First-principles data

compound & symmetry & case & theory & remark & result \\
\hline
clean Ru(0001) & - & reaction Ru(EtCp)(NC4H4) → Ru(EtCp)* + NC4H4* (Ru(EtCp)(NC4H4) = (ethylcyclopentadienyl)(pyrrolyl)ruthenium) at a full inhibitor layer of acetic acid (bound by AcOH → C2H3O2* + ½ H2; 7.6 per nm²), 1.57 nm² cell & r2SCAN+rVV10 & not checked against measurements; a structure isn't fully relaxed; a surface atom is drawn up, over an unknown barrier; from a constrained structure, not a true saddle; its electronic state is in doubt; the inhibitors move aside, over an unknown barrier & energy of the transition state with respect to the separated reactants 7.53 eV; energy barrier with respect to the adsorbed state 8.07 eV; shift of the transition-state energy by the inhibitor, inhibited less uninhibited surface, each at its best site 11.12 eV \\
Cl_O in amorphous In-Zn oxide (In:Zn = 1:2) & - & at an O site originally bonded to Zn at 1.96 Å, Zn at 2.03 Å, In at 2.06 Å, In at 2.46 Å & r2SCAN & a learned potential made the glass; not checked against measurements; one site in one model; the ion has left its site, so it's more like an interstitial near a neutral vacancy; in a larger cell the conduction band may take its electrons; a lower form of another sort isn't counted & transition level (+1/−1) below E_c -0.65 eV \\
solid Sc(C5Me5)2(allyl) & - & molecular crystal, space group I-4, 4 formula units per primitive cell, hypothetical packing copied from the Lu analogue & rev-vdW-DF2 & - & D_calc 1.160 g/cm3; lattice constant a 22.070 Å; lattice constant c 8.382 Å \\
a-InGaZnO4 (low density, 5.53 g/cc) & - & O atom (neighbours Zn at 1.88 Å (which has 3 O), Ga at 1.89 Å (4 O), Zn at 2.07 Å (4 O), Zn at 2.09 Å (4 O); 2.21 Å from the defect) at an O vacancy (charge +2; the missing O was bonded to 2 Ga and 3 Zn; nearest metals Zn at 2.1 Å, Ga at 2.2 Å, Zn at 2.4 Å, Zn at 2.4 Å and Ga at 2.8 Å) & LAK on r2SCAN geometries & such values missed their lab check; a learned potential made the glass; includes a lasting rearrangement of the glass & ¹⁷O quadrupolar coupling constant C_Q 1.73 MHz; electric field gradient asymmetry parameter 0.76 \\
CrB-type SrSi & Cmcm & r2SCAN structure, axes c < a < b & r2SCAN with spin–orbit coupling & - & resistivity–mean free path product for transport along a, constant-λ approximation 50.0 ×10⁻¹⁶ Ω m²; ρλ along the b axis at constant λ 90.3 ×10⁻¹⁶ Ω m²; ρ₀λ product along c (constant mean free path approximation) 27.8 ×10⁻¹⁶ Ω m²; ρλ (constant λ, from direction-averaged σ) 44.7 ×10⁻¹⁶ Ω m² \\
gas-phase reaction Ru(C2H5)Cp(CO)2 + cyclo[NHSiH2NHSiH2] → Ru(cyclo[NSiH2NHSiH2])Cp(CO)2 + C2H6 & - & second reactant: a molecular model of a silazane ring of two Si; surface modeled: silicon nitride & PBE0-D3(BJ)//ωB97X-D3(BJ) & not checked against measurements; a structure keeps a stray imaginary mode & enthalpy of the singlet transition state relative to the separated reactants at 298 K 202.2 kJ/mol \\
substrate-free ZrO2 film with a thickness of 12 cation layers, cut parallel to the (101) plane of the polar Pca21 crystal & - & polar axis c, with 1 × (F⁻ added on the positive face and O replaced by F on the negative face) per 37 Å² cell & r2SCAN+rVV10 & not checked against measurements; rough, as the bare film leaves this phase & energy change ΔE on adding charges to the faces of the bare film by uptake of HF and loss of H2O (per pair, negative when favoured) -4.041 eV \\
gas-phase dissociative electron attachment e⁻ + ZrMeCl3 → ZrMeCl2⁻ + Cl & - & - & r2SCAN-D4//ωB97X-D3(BJ) & not checked against measurements; a ground state's spin is unsure & E_th (thermochemical, 0 K) 4.14 eV \\
Al3Sc & Pm-3m & Ni diffusion by exchange with a vacancy, on Al's site, paired with a vacancy of Al & PBEsol on r2SCAN geometries & the same calculation in r2SCAN missed its lab check & extrinsic diffusion activation energy (fixed vacancy concentration) 1.35 eV \\
4-layer stack of WSi2N4 in AbBcBbA BcCaCcB AbBcBbA BcCaCcB stacking & - & sites lettered from the bottom, anions in capitals & optB86b-vdW & not checked against measurements & electrostatic potential offset of layer 2 relative to layer 1 (averaged over each layer's atoms, layers labelled from the bottom) 138.8 mV; electrostatic potential offset of layer 3 relative to layer 2 (averaged over each layer's atoms, layers labelled from the bottom) -134.5 mV; electrostatic potential offset of layer 4 relative to layer 3 (averaged over each layer's atoms, layers labelled from the bottom) 134.2 mV \\
amorphous In-Ga-Zn-O (In:Ga:Zn = 1:2:1) & - & 15 O atoms (those within 4 Å of the defect) at an O vacancy holding two H (charge 0; as two H on metals; the missing O was bonded to 1 In, 2 Ga and 1 Zn; nearest metals Ga at 1.8 Å, Ga at 2.1 Å, In at 2.1 Å, Zn at 2.6 Å and Zn at 3.6 Å) & r2SCAN & not checked against measurements; a learned potential made the glass & average defect-induced change in the initial-state O 1s binding energy of the same atoms 0.02 eV \\
Cl-terminated Si(100)-(2×1), one Cl per surface dimer atom & - & SnCl4 adsorbed, 1.18 nm² cell, gas at 10 Pa & transition-state theory on rev-vdW-DF2//r2SCAN+rVV10 & not checked against measurements & log10 of the equilibrium fractional coverage of the molecular (non-dissociated) precursor state at 250 °C, ignoring its reactions -10.1 \\
2H-AlN & - & Ru dopant on an Al site, net spin 1 μB at charge +2 and 0 μB at charge +1 & HSE06 & such values missed their lab check & reorganization energy in charge state +2, from the optimized geometry of charge state +1 0.60 eV; dimensionless Huang–Rhys coupling constant S for the defect relaxing in charge state +2 from its charge +1 geometry 8.2; effective phonon energy ħΩ in charge state +2, along the +2/+1 configuration coordinate 62 meV; reorganization energy in charge state +1, from the optimized geometry of charge state +2 0.63 eV; dimensionless Huang–Rhys coupling constant S for the defect relaxing in charge state +1 from its charge +2 geometry 8.5; effective phonon energy ħΩ in charge state +1, along the +2/+1 configuration coordinate 63 meV \\
amorphous In-Ga-Zn-O (In:Ga:Zn = 3:1:2) & - & In atom (bonded to 6 O; 3.12 Å from the defect) at interstitial H (charge -1; as a hydroxyl; nearest metals Zn at 2.4 Å, Zn at 2.4 Å, In at 2.6 Å, In at 2.7 Å and In at 2.9 Å) & r2SCAN & such values missed their lab check, which had only other elements; a learned potential made the glass; the structure isn't a minimum in HSE06; it may ionize in a larger cell; metals trap two of the electrons, and in HSE06 such forms are almost never as stable as charge +1; includes a lasting rearrangement of the glass & ¹¹⁵In NQCC (C_Q) 88 MHz; electric field gradient asymmetry parameter 0.43 \\
co-substituted antipolar Pbca-Hf0.5Zr0.5O2 with Nb at a cation fraction of 12.5% and N at an anion fraction of 6.25% & - & stress-free, one quasi-random Hf14Zr14Nb4O60N4 cell & r2SCAN+rVV10 & - & cell volume per cation 33.00 Å³ \\
gas-phase dissociative ionization e⁻ + SiCl2(NHtBu) → SiCl2⁺ + NHtBu + 2 e⁻ & - & - & B2GP-PLYP-D3(BJ)//ωB97X-D3(BJ) & not checked against measurements & E_th (thermochemical, 0 K) 12.12 eV \\
SOCl2/α-cristobalite SiO2(101), surface groups: 2.4 OSiMe3 nm⁻² + 2.4 OH nm⁻² & - & coverage 0.61 per nm², intact & ωB97M-V//r2SCAN+rVV10 & not checked against measurements; distant slab atoms move, so it may depend on the cell's size; one of several forms of this termination; at best metastable, as a reacted form is lower in r2SCAN+rVV10 & energy of adsorption, negative when adsorption is favorable -0.59 eV \\
surface reaction CH3N(CH)CH2* → CH3N(C)CH2* + H* on the Ni-terminated δ-Ni2Si(100) surface (axes b < a < c) & - & - & harmonic transition-state theory on rev-vdW-DF2 & this method missed its lab check on barriers & log10 k_fwd (s⁻¹) at 200 °C 4.7; log10 k_fwd (s⁻¹) at 300 °C 6.1; log10 k_fwd (s⁻¹) at 400 °C 7.1; log10 of the reverse rate coefficient in s⁻¹ per surface site at 300 °C, for unit coverages of the reacting species 10.1 \\
amorphous SiO2 layer between (110)-oriented tungsten electrodes with an additional 1.8 oxygen atoms per square nanometre & - & O atom (bonded to 3 W at 2.00 to 2.12 Å; 1.1 Å outside the electrode's outer plane) in a stack & PBEsol ΔSCF on r2SCAN geometries & atoms' shifts narrowly missed their lab check; one small model of the interface; the stack has a lower, rebuilt form; the shift's zero is unsure by a few tenths of an eV & O 1s peak shift toward higher binding energy from the average position in a-SiO2 at 3 to 5.5 Å from the metal surface -1.81 eV; initial-state contribution to the O 1s core-level shift relative to the mean line in the amorphous SiO2 at 3 to 5.5 Å from the metal 0.48 eV; total minus initial-state O 1s core-level shift (both relative to the mean line in amorphous SiO2 at 3 to 5.5 Å from the metal) -2.29 eV \\
F interstitial at the coincidence-site-lattice interface between RuAl(110) and Si-terminated 3C-SiC(111) & - & one solute atom per 1.64 nm², matched at 13:20 surface cells, rotated by 16.1°, SiC strained by 0.8% and -1.3% & r2SCAN & not checked against measurements; an idealized interface, with no sites tried inside the SiC; the host has moments that may be an artifact & segregation energy of the most favorable segregation site, with respect to an interstitial site in bulk RuAl (negative for binding) -3.12 eV \\
Rh(SiH3)(CO)2(g) dissociating to Rh(CO)2(g) and SiH3(g) & - & - & r2SCAN-D4//ωB97X-D3(BJ) & not checked against measurements & bond cleavage energy at 0 K 2.77 eV \\
Ba-doped SrTiO3 perovskite (4 Ba replacing Sr per 8 f.u.) & - & one quasi-random cell, (001) film clamped to the lattice of SrMoO3, space group Cc, pseudocubic axes a ≤ b & PBEsol & the same calculation in PBEsol on the r2SCAN+rVV10 structure missed its lab check; for one orientation of the dopants & ε_∞ along a 6.04; bb component of the electronic dielectric tensor 6.04; optical-frequency dielectric constant for E ∥ c 6.24 \\
surface reaction SiF3I(ads) → SiF2I(ads) + F(ads) on C49-TiSi2(021) with Si termination (lattice parameters a < c < b) & - & - & RPBE//rev-vdW-DF2 & not checked against measurements; a pose with a barely broken bond is lower & reaction energy E_rxn, non-interacting separate adsorbates -0.21 eV \\
Si3N4 & P63/m & β-Si3N4-type structure, in biaxial tension in (11-20), equal strains in the plane, free along its normal & r2SCAN & on a k-mesh that may miss the band edges; past the first instability in r2SCAN & computed band gap at 18% biaxial strain 1.24 eV; computed band gap at 20% biaxial strain 0.90 eV; computed band gap at 20.5% biaxial strain 0.82 eV \\